Simulation summary

hafnium(II) chloride [#194] by r²SCAN+D4 → mass density 6.52 g/cm^3, energy relative to competing phases 26 meV per atom
Hf3PbC2 [P63/mmc] by DFT-r2SCAN → mass density 13.20 g/cm^3, cohesive energy (E_coh) 7.06 eV atom⁻¹, density of states at the Fermi level 0.25 per eV per atom